Computed values

| formula | space group | system | functional | result |
|---|---|---|---|---|
| γ-dinickel orthosilicate | - | ε_biax = +0.8% in the (110) plane | Hartree-Fock | calculated energy gap 14.75 eV |
| ordered Hg0.5Zn0.5Se0.75Te0.25 | Cm | - | PET-OMAD-S (machine-learned potential) | VRH shear modulus G 18.33 GPa; isotropic Young's modulus in the Voigt–Reuss–Hill (VRH) scheme 49.19 GPa; Poisson's ratio (Voigt–Reuss–Hill average) 0.342; polycrystalline longitudinal elastic wave velocity vl 3.314 km s⁻¹; aggregate shear-wave velocity VS 1.625 km s⁻¹; θD from elastic constants 181.6 K |
| Ag1 F5 O1 Rb2 Zr1 | I4mm | with the lattice vectors of Rb2NaZrOF5 | DFT-r2SCAN | average nearest-neighbor distance 2.230 Å; average Ag-site bond length (6 nearest neighbors) 2.335 Å |
| Zr3Ir6Fe2Co | C2/m | - | DFT-PBEsol | net magnetization 0.32 μB/atom |